Within hybrid DFT (HSE06), the complex formed by silicon replacing hafnium and magnesium replacing hafnium in HfO$_2$ (Pca2$_1$) (charge -3, spin 1/2, about C1 symmetry, nucleus: O with 3 Hf at 2.04 to 2.14 Å, 2.82 Å from the atom with the most spin) (remark: the electron may be partly the host's own) is found to have an isotropic part of the ¹⁷O hyperfine tensor of -23.0 MHz, an anisotropic part b of the ¹⁷O hyperfine interaction (A∥ = a$_{iso}$ + 2b) of -3.25 MHz, a ¹⁷O C$_Q$ of 1.70 MHz, an EFG asymmetry parameter η of 0.68, a Voronoi spin population of the atom of 0.039 electrons and a site-projected net spin of s character (PAW sphere) of 0.003 electrons. Within rev-vdW-DF2, IrF adsorbed on Si-terminated IrSi(011) (axes b < a < c) carrying 5.1 preadsorbed F per nm² (surface cell area 1.57 nm²) (remark: the surface itself rearranges) is found to have a nearest surface Si distance from adsorbate Ir of 2.33 Å, a shortest Ir-Ir bond length at the adsorbate/surface interface of 2.57 Å and an Ir–F bond length in the adsorbate of 1.90 Å.